* Zr2Pt2GaSb (No. 122), V_Sb, in the growth limit that most favours this defect: r2SCAN with HSE06 band edges (remark: further charges may be stable) formation energy with the Fermi level at midgap 3.21 eV